Simulation summary

r2SCAN gives a Sn substitutional on C in 4H-CSi (No. 186) (4H polytype, hexagonal (h) C site, neutral) a Sn–Si distance to the 3 nearest Si neighbors of 2.27 Å, a radial force constant kr between Sn and each of its 3 nearest Si neighbours of 18.6 eV/Å², a separation between tin and its 4th closest neighboring silicon atom of 2.29 Å and a bond-stretching force constant k between Sn and its 4th closest Si atom of 17.2 eV/Å².
r2SCAN predicts that an O atom (bonded to 4 In; 2.36 Å from the defect) at an O vacancy (charge +2; the missing O was bonded to 4 In; nearest metals In at 2.4 Å, Ga at 2.4 Å, In at 2.6 Å, In at 2.7 Å and In at 2.7 Å) in amorphous mixed oxide of indium, gallium and zinc in the atomic proportions 3:1:1 (remark: such values missed their lab check; a learned potential made the glass; the structure isn't a minimum in HSE06) has a nuclear quadrupole coupling constant C_Q of ¹⁷O of -3.46 MHz and a ηQ of 0.53.
r2SCAN ΔSCF predicts that an O atom (bonded to 1 Ti at 1.77 Å and 1 Zr at 1.99 Å with an angle of 143°; 3.9 Å from the defect's centre; 1.8 Å into the monoclinic ZrO2(010) from the electrode's outer plane) at Al on Zr's site (3.4 Å into the monoclinic ZrO2(010) from the electrode's outer plane) in a stack of TiN(001)/monoclinic ZrO₂(010)/TiN(001) capacitor with excess oxygen (5.5 atoms/nm²) (remark: atoms' shifts narrowly missed their lab check; one small model of the interface; includes a wider rearrangement of the stack; atoms move off their sites; the shift's zero is unsure by a few tenths of an eV) has an O 1s binding energy shift referenced to the average in defect-free monoclinic ZrO₂(010) at 3–5.5 Å from the metal of -0.91 eV.
r2SCAN gives an O atom (bonded to 3 In and 1 Zn; 2.70 Å from the defect) at an O vacancy (charge +2; the missing O was bonded to 4 In; nearest metals In at 2.3 Å, In at 2.5 Å, In at 2.6 Å, In at 2.7 Å and Zn at 3.2 Å) in amorphous In-Zn oxide (In:Zn = 5:1) (remark: not checked against measurements; a learned potential made the glass; without the cell's charged background, about 0.2 eV higher per unit of positive charge; with the core hole its sign may differ) an initial-state O 1s core-level shift (CLS) from the mean O binding energy in the defect-free film of 0.46 eV and an initial-state O 1s core-level binding energy shift relative to the same atom in the defect-free structure of -0.08 eV.
LAK on r2SCAN geometries gives an O atom (neighbours Ga at 1.86 Å (which has 3 O), Ga at 1.99 Å (6 O), In at 2.11 Å (6 O), In at 2.57 Å (5 O); 2.87 Å from the defect) at an O vacancy holding one H (charge 0; as H on metal; the missing O was bonded to 2 Ga and 1 Zn; nearest metals Ga at 1.6 Å, Zn at 2.1 Å, Ga at 2.3 Å, Ga at 3.1 Å and Zn at 3.1 Å) in amorphous mixed oxide of indium, gallium and zinc in the atomic proportions 1:2:1 (remark: a learned potential made the glass; this form is never the stable one in HSE06) a local s spin magnetization inside the PAW sphere of 0.005 electrons and a np↑ − np↓ within the atomic PAW sphere of 0.060 electrons.
optB88-vdW//rev-vdW-DF2 gives the bond scission of adsorbed HCO that gives CO* and H* on ruthenium (101̄1) (remark: the same calculation in rev-vdW-DF2 missed its lab check) a forward barrier Ea,fwd, referenced to the adsorbed reactant of 0.59 eV.
optB88-vdW//rev-vdW-DF2 predicts that SiH₃SiHSiH₃ adsorbed on Si-terminated t-MoSi₂(112) (remark: the same calculation in rev-vdW-DF2 missed its lab check) has an energy of formation from SiH₄(g) and H₂(g) of -1.12 eV.
transition-state theory with Eckart tunneling on ωB97M-V//ωB97X-D3(BJ) gives the gas-phase reaction MoF6 + SiH3NHSiH3 → Mo(N(SiH3)2)F5 + HF (second reactant: a molecular model of an imide bridge; surface modeled: silicon nitride) (remark: not checked against measurements) a log₁₀ reaction probability per collision (100 °C, high-pressure limit) of -18.2, a log₁₀ reaction probability per collision (200 °C, high-pressure limit) of -15.7, a log₁₀ reaction probability per collision (300 °C, high-pressure limit) of -14.0 and a log₁₀ reaction probability per collision (400 °C, high-pressure limit) of -12.8.
HSE06 gives F on O's site in amorphous In-Zn oxide (In:Zn = 1:1) (at an O site originally bonded to Zn at 1.95 Å, In at 2.07 Å, Zn at 2.08 Å, In at 2.14 Å) (remark: a learned potential made the glass; not checked against measurements; one site in one model) an energy of the oxygen vacancy filling reaction with half a molecule of F₂ (defect charge 0 unfilled and +1 filled, Fermi level at the conduction band minimum, negative if favoured) of -4.40 eV and an energy of the oxygen vacancy filling reaction with half a molecule of F₂ (defect charge +2 unfilled and +1 filled, Fermi level at the conduction band minimum, negative if favoured) of -4.53 eV.
LAK on r2SCAN geometries predicts that an O atom (neighbours Zn at 1.90 Å (which has 4 O), Zn at 2.05 Å (5 O), In at 2.11 Å (5 O); 2.38 Å from the defect) at interstitial H (charge 0; as H on metal; nearest metals Zn at 1.8 Å, Zn at 1.8 Å, Ga at 3.1 Å, In at 3.1 Å and Zn at 3.2 Å) in amorphous mixed oxide of indium, gallium and zinc in the atomic proportions 1:1:4 (remark: a learned potential made the glass; the structure isn't a minimum in HSE06; this form is never the stable one in HSE06) has a ¹⁷O isotropic hyperfine coupling constant of -46.0 MHz, a principal ¹⁷O hyperfine coupling constant of smallest magnitude of -16.0 MHz, an intermediate-magnitude ¹⁷O A-tensor principal component of -17.0 MHz and a ¹⁷O hyperfine coupling Azz (largest-magnitude principal value) of -103 MHz.
r2SCAN (VASP) predicts that P_Sb at the (110) APB in cubic gallium antimonide (GaSb) (No. 216) (charge 0) has a relaxation volume far from the fault of -19.4 Å^3.
r2SCAN-D4//PBE0-D3(BJ) predicts that the gas-phase reaction ZrCl3(OEt) → ZrCl3 + OEt (remark: not checked against measurements) has a bond-breaking enthalpy at 298 K of 468.6 kJ mol⁻¹.
r2SCAN predicts that a Zn atom (bonded to 4 O; 3.36 Å from the defect) at an O vacancy holding one H (charge +1; as H on metal; the missing O was bonded to 2 In and 1 Zn; nearest metals Zn at 1.8 Å, In at 2.1 Å, In at 2.1 Å, Ga at 3.3 Å and Zn at 3.5 Å) in amorphous InGaZnO₄ cooled from the melt at 3 K/ps (remark: such values missed their lab check; a learned potential made the glass) has a ⁶⁷Zn NQCC (C_Q) of -26.0 MHz and a ηQ of 0.49.
r2SCAN+rVV10 gives the reaction [C2F3O2]* + Ru(tmm)(CO)3 → [C2F3O2]Ru(tmm)(CO)2* + CO (Ru(tmm)(CO)3 = tricarbonyl(trimethylenemethane)ruthenium) at a full inhibitor layer of CF3COOH (bound by CF3COOH → C2O2F3* + ½ H2; 6.1 per nm²) on bare Cu(111) (1.48 nm² cell) (remark: not checked against measurements) an energy change of reaction from isolated reactants to adsorbed products of 2.24 eV and a ΔE_rxn (separated reactants → separated products) of 2.37 eV.
r2SCAN on HSE06 geometries gives a N substitutional on O in C-type O₃Y₂ (charge +3, spin 1, about C1 symmetry) (remark: this charge is never the stable one) a N↑ − N↓ summed over all N atoms of 1.27 electrons, a N↑ − N↓ summed over all O atoms of 0.68 electrons and a N↑ − N↓ summed over all Y atoms of 0.06 electrons.
transition-state theory with Eckart tunneling on ωB97M-V//ωB97X-D3(BJ) gives the gas-phase silylation Pt(acac)2 + SiH4 → Pt(SiH3)(acac) + Hacac (Hacac: acetylacetone (enol), acac: acetylacetonate) (remark: not checked against measurements; a far lower saddle may exist) a log₁₀ reaction probability per collision (100 °C, high-pressure limit) of -18.2, a log₁₀ reaction probability per collision (200 °C, high-pressure limit) of -14.9, a log₁₀ reaction probability per collision (300 °C, high-pressure limit) of -12.8 and a log₁₀ reaction probability per collision (400 °C, high-pressure limit) of -11.3.
harmonic transition-state theory on rev-vdW-DF2 predicts that the bond scission of adsorbed SiH₃Br that gives SiH₃* and Br* on tungsten (110) (remark: this method missed its lab check on barriers; it probably has a faster way to split; the saddle is mainly another motion than the bond's breaking; further bonds break past the saddle) has a lg(k_fwd/s⁻¹) at 200 °C of 12.8, a lg(k_fwd/s⁻¹) at 300 °C of 12.9, a lg(k_fwd/s⁻¹) at 400 °C of 13.0, a log10 of the site-normalized backward rate constant in s⁻¹ at unit coverages, 300 °C of 4.3 and a log10 of the reaction probability per incident gas molecule at 300 °C of 0.0.
LAK on r2SCAN geometries predicts that an In atom (bonded to 6 O; 3.32 Å from the defect) at an O vacancy (charge 0; the missing O was bonded to 1 In and 3 Zn; nearest metals Zn at 1.7 Å, Zn at 1.8 Å, In at 2.0 Å, Zn at 2.4 Å and In at 3.3 Å) in amorphous oxide of In and Zn in the atomic ratio 1:3 (remark: such values missed their lab check, which had only other elements; a learned potential made the glass; the sign means little, as η is near 1) has a QCC C_Q for In-115 of 138 MHz.
r2SCAN gives vacancy-assisted diffusion of substitutional Ca on Zn sites in wurtzite OZn (path: the lowest for long-range travel within one plane, charge -2) (remark: a rival form or path lies close; not checked against measurements) a lowest eigenvalue of the saddle-point elastic dipole tensor relative to the orientation-averaged ground state (positive for lattice expansion) of -3.5 eV, an intermediate principal value of the saddle-point elastic dipole tensor relative to the orientation-averaged ground state (positive = expansive) of -1.6 eV and a largest eigenvalue of ΔPij = Pij(saddle) − ⟨Pij(ground state)⟩ averaged over orientations (positive for lattice expansion) of 8.5 eV.
r2SCAN+rVV10 gives SiCl₄ adsorbed on a freestanding graphene sheet (coverage 0.77 per nm², intact) (remark: not checked against measurements) an electronic adsorption energy ΔE_ads, exothermic negative of -0.38 eV.
ωB97M-V/SMD//B3LYP-D4 gives the aqueous oxidation of the Si-Si bond of Si(OH)F-Si on an edge of a ten-atom cage cut from silicon and capped with H, as on a (100) face (a cluster model of silicon) by peracetic acid (3 further explicit waters, etchant at 1 mol/L, multistep oxidation) (remark: this method missed its lab check) a Gibbs free energy barrier at 25 °C (largest rise from the reactants or any preceding minimum) of 67.7 kJ mol⁻¹, a log10 k (Eyring, per bond, k in s⁻¹, 25 °C, 1 M etchant) of 0.9 and a log10 k_Eyring (second order, per bond, k in L mol⁻¹ s⁻¹, dilute limit, 25 °C) of 0.9.
r2SCAN + a Boltzmann size-effect model predicts that cubic CaCu₄In intermetallic (No. 216) ((111) top surface, current along [10-1], single crystal with fully diffuse surfaces) (remark: not checked against measurements; its bulk resistivity comes from a calculation that missed its lab check) has a line resistivity at 295 K (5 nm CD, aspect ratio 1) of 37.5 uOhm cm, a line resistivity at 295 K (10 nm CD, aspect ratio 1) of 25.8 uOhm cm and a line resistivity at 295 K (20 nm CD, aspect ratio 1) of 19.9 uOhm cm.
LDA gives polar o-ZrO₂ with 6.25% of the cations replaced by Gd and 1.56% of the O sites left vacant as compensation ((001) film at 0% biaxial strain, one quasi-random Zr30Gd2O63 cell, uniform polarization reversal with the polar and spacer layers swapping roles) (remark: the same calculation in r2SCAN+rVV10 missed its lab check; real films switch at far lower fields) an ideal coercive field from the steepest point of the switching energy profile, forward of 5.7 MV/cm and an intrinsic Ec from the steepest slope of the path (backward) of 4.3 MV/cm.
r2SCAN predicts that the (111) intrinsic stacking fault in cubic Ag (No. 225) (under 2% tensile biaxial strain in the plane) (remark: rough) has an excess volume per unit fault area, ΔV/A of 0.02 Å.
B3LYP-D4/C-PCM with no outer waters predicts that aqueous [Bi(HO2)(OH)(H2O)3]⁺ (roughly square pyramidal, singlet, ligand bound by 1 O, protonated at O; ligand, in any protonation state: peroxide) has an O–H bond length of the H with the most positive partial charge of 0.973 Å, a ZPE of 263.0 kJ mol⁻¹ and a coordination number of Bi of 5.
PBEsol + Boltzmann transport with a constant mean free path predicts that orthorhombic magnesium ruthenium boride (Mg₂Ru₅B₄) (No. 55) (r2SCAN structure, axes c < a < b) (remark: the same calculation in r2SCAN missed its lab check; so anisotropic that a polycrystal's value can lie far from the mean) has an apparent carrier concentration from the magnitude of the mean Hall coefficient at 295 K of 3.33 ×10²² cm⁻³ and a 295 K Hall mobility per nm of MFP of 1.08 cm²/Vs.
ωB97M-V/SMD//B3LYP-D4 gives Si–O bond cleavage in Si(OH)F₂-OSiH₃ (a cluster model of SiO₂) by aqueous NH₂OH attacking through its O atom (3 further explicit waters, etchant at 1 mol/L, associative path) (remark: this method missed its lab check) a ΔGRC relative to isolated reactants (T = 25 °C) of 10.4 kJ mol⁻¹, a Gibbs energy of activation Δ‡G for TS1 measured from the isolated reactants (formation of the Si-O bond, 25 °C) of 20.7 kJ mol⁻¹, a Gibbs free energy of the first intermediate (adduct) relative to the separated reactants at 25 °C of -2.0 kJ mol⁻¹, a Gibbs energy at 25 °C of the second transition state, where the silicon–oxygen bond forms, referenced to infinitely separated reactants of 34.8 kJ mol⁻¹, a free energy of intermediate 2 (an adduct) with respect to the isolated reactants at 25 °C of 26.8 kJ mol⁻¹ and a G(TS3, 3 H transfers) − ΣG(isolated reactants) at 25 °C of 57.1 kJ mol⁻¹.
ωB97X-D3(BJ) gives the transition state for conversion of SiHCl₃ and HI into SiCl₃I and H₂ by homogeneous vapor-phase protonolysis (singlet path) a breaking Si–H bond length of 1.67 Å, a MBO(Si–H) for the breaking bond of 0.44, a breaking H–I bond length of 2.01 Å, a MBO(H–I) for the breaking bond of 0.30, a d(Si–I) of the forming bond of 2.82 Å and a Mayer bond order of the developing silicon–iodine bond of 0.66.
RPBE//rev-vdW-DF2 gives CH(ads) on Co(0001) (0.85 nm² cell) (remark: not checked against measurements) an average formation energy per adsorbed species at 1.2 per square nanometre, relative to CH₄ and H₂ in the gas phase of 1.51 eV, an average formation energy per adsorbed species at 4.7 per square nanometre, relative to CH₄ and H₂ in the gas phase of 1.49 eV, an average formation energy per adsorbed species at 7.1 per square nanometre, relative to CH₄ and H₂ in the gas phase of 1.49 eV, an average formation energy per adsorbed species at 10.6 per square nanometre, relative to CH₄ and H₂ in the gas phase of 1.59 eV, an average formation energy per adsorbed species at 14.1 per square nanometre, relative to CH₄ and H₂ in the gas phase of 1.73 eV and an average formation energy per adsorbed species at 16.5 per square nanometre, relative to CH₄ and H₂ in the gas phase of 1.88 eV.
CCSD(T)//ωB97X-D3(BJ) gives the gas-phase ion-pair formation e⁻ + GeH2(AsH3) → GeH2⁻ + AsH3⁺ + e⁻ (remark: not checked against measurements) a minimum energy thermochemically required for the reaction at 0 K of 9.27 eV.
rev-vdW-DF2 gives the reaction Rh(acac)(CO)2(g) + 3/2 CH3OH(g) → Rh(s) + 3/2 HCHO(g) + 3/2 C2H2(g) + 4 CO(g) + 7/2 H2(g) (acac: acetylacetonate) (remark: this method missed its lab check, putting depositions too far uphill) a reaction energy (electronic) of 9.78 eV, a thermodynamic driving force as ΔG of reaction at 200 °C, each gas at 1 bar of 3.19 eV, a thermodynamic driving force as ΔG of reaction at 300 °C, each gas at 1 bar of 2.07 eV and a thermodynamic driving force as ΔG of reaction at 400 °C, each gas at 1 bar of 0.95 eV.
LDA gives B3-type ZnO with Mg at 16.7% cation-site occupancy (stress-free, one quasi-random Zn40Mg8O48 cell) (remark: not checked against measurements) an E − Ewz of 18.0 meV per formula unit.